DFT results

Within r2SCAN + SOC, Ca11Al14O32 [#5] is found to have a valence spin splitting of 0.00 meV and a conduction spin splitting of 0.00 meV.

Within r2SCAN, Li2Ag3PuO6 [C2/m] is found to have a nearest neighbours (Pu–O) of 2.01 Å, a nearest neighbours (Ag–O) of 2.06 Å and a nearest neighbours (Li–O) of 2.10 Å.

Tm2Ni2Al [Immm] was studied in r2SCAN, where its absorption of a small sphere in water (400 to 700 nm) equals 19 μm²/μm³ and its absorption of a small sphere in water (700 to 1350 nm) equals 5.5 μm²/μm³.

Within r2SCAN, Fe6GaSi [#123] is found to have a field gradient Vzz (Ga) of 0.30 ×10²¹ V/m², a field gradient's asymmetry (Ga) of 0.00, a quadrupole coupling size (Ga) of 1.25 MHz, a highest NQR line (Ga) of 0.624 MHz, a field gradient Vzz (Si) of -0.13 ×10²¹ V/m² and a field gradient's asymmetry (Si) of 0.00.

MnTa2Se5 [#63] was studied in r2SCAN+rVV10, where its mean Bader basin volume (Mn) equals 12.4 Å³, its mean Bader basin volume (Ta) equals 13.8 Å³ and its mean Bader basin volume (Se) equals 28.9 Å³.

Within r2SCAN, Sc4P2SeS [I-4m2] is found to have an electrons per atom (filled shells, Sc 3d) of 1.9, a band centre from the Fermi level (filled shells, Sc 3d) of -3.48 eV, an electrons per atom (filled shells, P 3p) of 4.1, a band centre from the Fermi level (filled shells, P 3p) of -3.51 eV, an electrons per atom (filled shells, Se 4p) of 4.7 and a band centre from the Fermi level (filled shells, Se 4p) of -5.09 eV.

Within r2SCAN, BaIr12B6 [#166] is found to have an absorption of a small sphere in water (400 to 700 nm) of 12 μm²/μm³ and an absorption of a small sphere in water (700 to 1350 nm) of 4.2 μm²/μm³.

Within r2SCAN, CaPd4Ga2 [#136] is found to have a formation energy of -0.72 eV per atom.

Within r2SCAN, Ba3In9Sn2 [Immm] is found to have an electrons per atom (filled shells, Ba 5p) of 5.9, a band centre from the Fermi level (filled shells, Ba 5p) of -14.06 eV, an electrons per atom (filled shells, In 5s) of 1.3, a band centre from the Fermi level (filled shells, In 5s) of -5.34 eV, an electrons per atom (filled shells, In 5p) of 2.2 and a band centre from the Fermi level (filled shells, In 5p) of -2.80 eV.

HgUI6 [P-1] was studied in r2SCAN+rVV10, where its site moments (U) equals 2.06 μB.

Ba2Pd [Pnma] was studied in r2SCAN (remark: elastically unstable), where its elastic constant (C11) equals 27.9 GPa, its elastic constant (C12) equals 17.5 GPa, its elastic constant (C13) equals 15.6 GPa, its elastic constant (C22) equals 26.6 GPa, its elastic constant (C23) equals 11.1 GPa and its elastic constant (C33) equals 17.9 GPa.

Within r2SCAN, ScZrFeSi2 [#12] is found to have an elastic constant (C46) of 2.3 GPa.

Within r2SCAN+U, TlCoF3 [#221] is found to have an elastic constant (C11) of 135 GPa, an elastic constant (C12) of 60.4 GPa and an elastic constant (C44) of 33.9 GPa.

C17H17NO [#4] was studied in r2SCAN+rVV10, where its energy above hull equals 154 meV/atom, its cohesive energy equals 5.04 eV/atom and its density equals 1.29 g/cm³.

Within r2SCAN, Ra2CeAg5S6 [C2/m] is found to have a mean Bader basin volume (Ag) of 20.2 Å³, a mean Bader basin volume (Ra) of 30.0 Å³, a mean Bader basin volume (Ce) of 20.3 Å³ and a mean Bader basin volume (S) of 27.0 Å³.

Y2ScMgN [P4/mmm] was studied in r2SCAN, where its formation energy equals -0.86 eV per atom.

Within r2SCAN+rVV10, C9H10O2 [#4] is found to have a formation energy of -0.26 eV per atom.

Within r2SCAN, PrCdTl [#194] is found to have a mean Bader basin volume (Pr) of 24.1 Å³, a mean Bader basin volume (Cd) of 25.5 Å³ and a mean Bader basin volume (Tl) of 32.5 Å³.

Within r2SCAN, yttrium hydroxide (Y(OH)3) [#148] is found to have a distance to the next valence band of 0.00 eV.

Ac2BiHO [#119] was studied in r2SCAN, where its plasma frequency equals 0.29 eV, its rms Fermi velocity equals 1.97 ×10⁵ m/s, its lowest plasma frequency equals 0.23 eV and its highest plasma frequency equals 0.32 eV.

Within r2SCAN+rVV10, C10H8Dy2N4O14S [#15] is found to have a formation energy of -1.20 eV per atom.

CsUCl4 [#15] was studied in r2SCAN+U, where its field gradient Vzz (Cs) equals 4.35 ×10²¹ V/m², its field gradient's asymmetry (Cs) equals 0.01, its quadrupole coupling size (Cs) equals 0.361 MHz and its highest NQR line (Cs) equals 0.077 MHz.

Within r2SCAN, huntite-type YAB is found to have an electrons per atom (filled shells, Y 4d) of 1.1, a band centre from the valence band top (filled shells, Y 4d) of -3.10 eV, an electrons per atom (filled shells, Al 3p) of 0.7, a band centre from the valence band top (filled shells, Al 3p) of -4.48 eV, an electrons per atom (filled shells, B 2p) of 1.0 and a band centre from the valence band top (filled shells, B 2p) of -4.73 eV.

C8H20S2Si2 [#2] was studied in r2SCAN+rVV10, where its computed least direct gap slope with log volume equals 0.12 eV and its hydrostatic bulk modulus equals 8.8 GPa.

Sr2Ag3AlGe4 [#115] was studied in r2SCAN, where its states at the Fermi level equals 0.26 per eV per atom.

potassium ferrite (KFeO2) [#61] was studied in r2SCAN+U, where its electrons per atom (filled shells, K 3p) equals 6.0, its band centre from the valence band top (filled shells, K 3p) equals -12.42 eV, its electrons per atom (filled shells, Fe 3d) equals 5.8, its band centre from the valence band top (filled shells, Fe 3d) equals -4.51 eV, its electrons per atom (filled shells, O 2p) equals 5.2 and its band centre from the valence band top (filled shells, O 2p) equals -1.99 eV.

Within HSE06, BaCoNb2O8 [#2] is found to have a computed band gap of 3.01 eV.

CaAg4ZnIn2 [#166] was studied in r2SCAN, where its electrons per atom (filled shells, In 5p) equals 2.9 and its band centre from the Fermi level (filled shells, In 5p) equals -2.67 eV.

La2PtAl3 [#166] was studied in r2SCAN, where its bulk modulus equals 88 GPa.

Within HSE06, Rb6ZrF12 [R-3] is found to have a computed gap of one spin of 8.49 eV.

Li4ScOsO6 [#5] was studied in r2SCAN, where its sizes of spin moments (with spin-orbit coupling, Os) equals 1.33 μB.

Within r2SCAN, PaNi2H6 [#191] is found to have a permittivity at 633 nm (ε1) of 8.4 and a permittivity at 633 nm (ε2) of 11.